First-principles data

1. bare a-InGaZnO$_{4}$ surface, C atom (bonded to 3 H and Al; one of 2 alike) of intact adsorbed AlMe2(OiPr), adsorbed at an areal density of 0.86/nm²: PBEsol ΔSCF on r2SCAN+rVV10 geometries (remark: not checked against measurements; one small patch, and a learned potential made the glass) C 1s core-level shift with respect to C bound to 3 H and Al in gaseous dimethylaluminum isopropoxide -0.88 eV
2. parallel bilayer of HfS2 on H-MoTe2 sliding from AbA BcA to AbA CaB stacking, anion positions in capital letters, lowest plane first, strained to remove the lattice mismatch: HSE06-D3(BJ) on r2SCAN+rVV10 geometries (remark: not checked against measurements) Δ(V$_{vac}$,top − V$_{vac}$,bottom) 106.5 mV, switchable 2D polarization (half the absolute change in out-of-plane dipole moment per unit area) 0.471 pC/m
3. gaseous CoO2⁺, triplet, rearranged, cation of: cobalt dioxide: ωB97X-D3(BJ) (remark: lacks the spin-orbit correction) energy of zero-point vibrations 0.131 eV
4. reaction Ru(dmpd)2* + O* → Ru(CH3C(CH)CHC(CH2)CH3)(dmpd)* + OH* on Ru(0001), dmpd: 2,4-dimethylpentadienyl: harmonic transition-state theory on optB88-vdW//rev-vdW-DF2 (remark: the same calculation in rev-vdW-DF2 missed its lab check on barriers; a lower path, on which other bonds change too, may exist) lg(k$_{f}$/s⁻¹) at 200 °C, site-normalised, unit coverages 1.7, lg(k$_{f}$/s⁻¹) at 300 °C, site-normalised, unit coverages 3.8, lg(k$_{f}$/s⁻¹) at 400 °C, site-normalised, unit coverages 5.2, log10 of the reverse reaction rate per site in s⁻¹ at unit coverages and 300 °C -18.0